Simulation summary

compound, space group, case, functional, remark, absolute Seebeck coefficient S(T = 600 K) at doping level N = 1e+18 cm⁻³ [μV K⁻¹], absolute Seebeck coefficient S(T = 600 K) at doping level N = 1e+19 cm⁻³ [μV K⁻¹], absolute Seebeck coefficient S(T = 600 K) at doping level N = 1e+20 cm⁻³ [μV K⁻¹], absolute Seebeck coefficient S(T = 600 K) at doping level N = 1e+21 cm⁻³ [μV K⁻¹]
rhombohedral K2Zr(IO3)6, "R-3, No. 148", holes, HSE06+SOC, -, 730, 531, 333, 135
tetragonal CaAgInF6, "P42nm, No. 102", holes, HSE06+SOC, -, 822, 624, 425, 221
orthorhombic Na2CdCl4, "Pbam, No. 55", holes, HSE06+SOC, -, 815, 617, 419, 221
rhombohedral Cu2MgRh4S8, "R-3m, No. 166", holes, r²SCAN+SOC, "The undoped crystal's own electrons and holes change the coefficient by 10 μV/K or more up to 10¹⁸ per cm³ at 300 K, up to 10²⁰ at 600 K and up to 10²¹ at 900 K, and the second set's often at heavier doping and lower temperature too. Those values, of which some even have their sign reversed, hang on the gap, and on giving electrons and holes the same relaxation time. r2SCAN usually makes a gap too narrow. HSE06 gives these bands a gap of 0.98 eV", -204, -111, 310, 178
monoclinic Sr3Ga2P4, "C2/c, No. 15", holes, r²SCAN+SOC, -, 504, 310, 140, 56
triclinic InSe3, "P1, No. 1", holes, r²SCAN+SOC, "The undoped crystal's own electrons and holes change the coefficient by 10 μV/K or more up to 10¹⁹ per cm³ at 900 K, and the second set's often at heavier doping and lower temperature too. Those values, of which some even have their sign reversed, hang on the gap, and on giving electrons and holes the same relaxation time. r2SCAN usually makes a gap too narrow. HSE06 gives these bands a gap of 1.37 eV", 689, 494, 296, 97
BaZr(BO3)2, R-3c, holes, HSE06+SOC, -, 728, 530, 333, 146
tetragonal Na2U2SiO8F2, "I41/amd, No. 141", electron transport, HSE06+SOC, "The electrons are so heavy that they may hop rather than move in bands, which the calculation assumes", -841, -642, -444, -243